According to r²SCAN, CrFe2 (I4/mmm) has a mean interband ε2 from 800 to 2500 nm of 36.

According to r²SCAN, Ge3Ir2Sr3 (Cmcm, orthorhombic) has a formation energy of -0.63 eV/atom.

According to r²SCAN, La2Rh12Sb7 (P-3) has a resistivity times mean free path along worst axis of 30.4 ×10⁻¹⁶ Ω m².

According to r2SCAN+rVV10, LiSrScCl6 (P-31c) has a volume of 25.1 Å³/atom.

According to r²SCAN, CuPtWO6 (Pc) has a formation energy of -1.34 eV/atom.

At the r²SCAN level, Mn2Pd9Sb (P4/mmm, tetragonal) shows an electrons per atom (filled shells, Mn 3d) of 5.4, a band centre from the Fermi level (filled shells, Mn 3d) of -2.94 eV, an electrons per atom (filled shells, Pd 4d) of 9.4, a band centre from the Fermi level (filled shells, Pd 4d) of -2.73 eV, an electrons per atom (filled shells, Sb 5s) of 1.6 and a band centre from the Fermi level (filled shells, Sb 5s) of -9.85 eV.

At the r2SCAN+rVV10 shifted to the HSE06 gap level, C11H11BrO2S (Cc, monoclinic) shows a refractive index at 589 nm (at 31° from c) of 1.80, a refractive index at 589 nm (along b) of 1.83 and a refractive index at 589 nm (at 48° from a) of 1.89.

At the r²SCAN level, Ge2TaTi2 (P4/mbm, tetragonal) shows an electrons per atom (filled shells, Ge 4p) of 3.0 and a band centre from the Fermi level (filled shells, Ge 4p) of -3.58 eV.